Calculated properties

Formula; Symmetry; Functional; Heat of formation [eV/atom]
AcNbO₃; Pm-3m; r2SCAN meta-GGA; -3.0
ScGeH; Cmcm; r2SCAN meta-GGA; -0.6
Na₆H(CN₂)₂F; P-3m1; HSE06 hybrid DFT; -0.7
Ba₂HgSr₂; I4/mmm; GGA-PBEsol; -0.2